Simulation summary

Crystal; Space group; System; Theory; Remark; Result
Nb2S5; C2/c; -; r²SCAN; -; lowest optical phonon frequency at Γ (imaginary shown as negative) 60.26 cm⁻¹
RhMgKH6; F-43m; -; PBEsol; -; "lowest optical phonon frequency at Γ (imaginary shown as negative) 56.92 cm⁻¹; mean electronic dielectric constant ε_∞ 4.523; orientationally averaged refractive index in the long-wavelength limit 2.127; extraordinary minus ordinary refractive index 0.000"
Zn3PCl3; Pm; -; HSE06; -; "computed minimum direct band gap 2.676 eV; m_h* (harmonic average over directions) 0.428 mₑ; arithmetic mean of the Voigt and Reuss shear moduli 13.79 GPa; VRH Young's modulus 35.65 GPa; Voigt-Reuss-Hill Poisson ratio ν_VRH 0.292; polycrystalline longitudinal sound velocity 3.851 km s⁻¹"
InRu2Y3; P4/mmm; -1% biaxial strain in the (110) plane; SevenNet-l3i5 (machine-learned potential); without LO-TO splitting; highest Γ-point phonon frequency 185 cm⁻¹
PdHf2Sb3; P-4m2; -; r²SCAN; -; mean atomic volume 22.1 A^3/atom
Cs2Rb2BeAsP; R3m; +1.5% biaxial strain in the (0001) plane; r²SCAN; doubtful; ε_s 8.7
Ru3MoTi4; P4/mmm; -; PBEsol; -; mean atomic volume 14.4 A^3/atom
PbAg2SiS2Se2; C2; -; PBEsol; -; E_form -0.38 eV atom⁻¹
CuRu2NbHf2; P4mm; -; PBEsol; -; "second-order elastic constant C33 255.6 GPa; second-order elastic constant C44 79.61 GPa; polarization-averaged intraband plasma energy 2.909 eV; ħω_p,ab 3.223 eV; directionally averaged resistivity–mean free path product 27.91 10⁻¹⁶ Ω m²; resistivity–mean free path product in the basal plane 22.53 10⁻¹⁶ Ω m²"
Sn2S2SeTe; P3m1; -; r2SCAN+rVV10; -; "density 5.385 g cm⁻³; mean nearest-neighbour distance 2.678 Å; cell parameter a 3.804 Å; c-axis lattice parameter 12.50 Å; mean first-shell distance at the Sn site 2.648 Å"
ZnK2Cs2P2; R-3m; -0.75% biaxial strain in the (11-20) plane; PBEsol; -; "strain energy 0.439 meV per atom; direction-averaged in-plane stress σ_ip (positive for tension) -0.256 GPa"
La6N2O2SeS3; Cm; -; r²SCAN; -; "avg. distance from S to its 6 NNs 3.117 Å; avg. distance from Se to its 6 NNs 3.099 Å"
Ir2Hg5; C2/m; on the lattice of Ir2Ag5; HISS; -; near-Fermi-level density of states (DOS, window half-width ≈ 0.2 eV) 0.408 states/eV per atom
BAl2P2Sb; P3m1; -; LDA; -; computed VBM–CBM gap 0.70 eV
RhAlF6; R-3; -; PET-OMAD-S (machine-learned potential); -; B_0 51 GPa
Cu2Mg2Ba; I4/mmm; -; PBEsol; without LO-TO splitting; highest Γ-point phonon frequency 249 cm⁻¹